DFT results

According to r²SCAN+rVV10, Ir(111) on Ga-ended Ti2GaC(0001) (211 MAX structure) has an interfacial separation of 2.10 Å. At the r²SCAN+rVV10 level, GeBi2Te4/WSi2N4 bilayer shows an adhesion energy of 16.45 meV/Å^2, an interlayer spacing of 3.569 Å and an interface dipole energy of 0.128 eV. At the r²SCAN with HSE06's opening level, the amorphous SiO2/largely crystalline HfO2 stack with an Ta–Cs oxide layer, 75% Ta and 25% Cs (remark: a learned potential made the glass) shows a calculated VBM-to-CBM gap of the slab of 4.502 eV. According to r²SCAN+rVV10 with dielectric-dependent hybrid r²SCAN band edges, the germanium(110)/AlGaAs2(112) [zincblende (110)] heterojunction, fit 2 (remark: not checked against measurements) has a valence-band offset (Ge minus AlGaAs2) of 0.98 eV and a conduction-band offset (Ge minus AlGaAs2) of -0.26 eV. At the r²SCAN+rVV10 with HSE06 band edges level, AuSn4(110) on a sodium sulfide (110) substrate (remark: this method failed a lab check: a barrier's change between two metals on one substrate) shows an n-type SBH of 0.88 eV and a p-type SBH of 2.71 eV. According to r²SCAN with hybrid band edges, amorphous Hf0.9Er0.1O1.95/4H-SiC (remark: a learned potential made the glass; this method failed a lab check: barrier for electrons; 4f levels left out) has a conduction-band offset (Hf0.9Er0.1O1.95 minus 4H-SiC) of 0.835 eV. At the r²SCAN+rVV10 level, a film of silver(111) on CrB-type niobium monoboride (111) shows an ideal work of separation of 2.42 J/m², an interfacial work of adhesion (bounded above by 2γ of the metal) of 2.42 J/m², a Young–Dupré contact angle of 18 ° and an interfacial separation of 2.20 Å. At the r²SCAN with HSE06 band edges level, aluminum nitride (0001) contacted by Hf2Ga (remark: this method failed its lab check) shows an n-type SBH of 2.27 eV and a p-type SBH of 3.34 eV. According to r²SCAN, InGaP2(001) contacted by strontium has an interfacial energy of -2.75 J/m². At the r²SCAN+rVV10 level, P-31m CaSb2O6(10-11) on Cmcm TlI(010) shows an ideal work of separation of 0.43 J/m², a shortest interfacial contact distance of 2.69 Å and an interface dipole potential of 0.69 eV. According to r²SCAN, LaTc deposited on amorphous alumina (remark: a learned potential made the glass; this method failed a lab check: effective work function on HfO₂) has an effective work function of the metal on the dielectric of 3.309 eV. According to r²SCAN+rVV10 with HSE06 band edges, titanium hydride (101) on a tin diselenide (0001) substrate (remark: this method failed a lab check: a barrier's change between two metals on one substrate) has an n-type SBH of 0.21 eV and a p-type SBH of 1.05 eV.